Simulation summary

Calculations on La on the Al site paired with Y on the Al site in sapphire (Al$_2$O$_3$) (charge +2, spin 1, about C1 symmetry, nucleus: Al with 5 O at 1.78 to 2.01 Å, 2.28 Å from the atom with the most spin) with hybrid DFT (HSE06) (remark: the isotropic part lacks core polarization) yield an isotropic component of the aluminum-27 hyperfine interaction of -8.97 MHz and a ²⁷Al anisotropic hyperfine constant b (A∥ = a + 2b) of -0.19 MHz.
Calculations on C on the N site paired with Y on the Al site in wurtzite AlN (charge 0, spin 1/2, about C3v symmetry, nucleus: Al with 3 N at 1.88 to 1.89 Å and 1 C at 1.94 Å, 1.94 Å from the atom with the most spin, mean of 3 alike) with r2SCAN on HSE06 geometries (remark: the isotropic part lacks core polarization) yield an isotropic component of the aluminum-27 hyperfine interaction of -31.3 MHz and a ²⁷Al anisotropic hyperfine constant b (A∥ = a + 2b) of 1.03 MHz.